First-principles data

Crystal  Symmetry  System  Theory  Result
SrIrCoO6  P312  (11-20) slab, 5.1 Å thick film  HSE06  ionization energy 7.3 eV
Ca3Sc2HfAs6  C2/m  (010) slab, 11.8 Å thick film  HSE06  calculated band gap 0.9 eV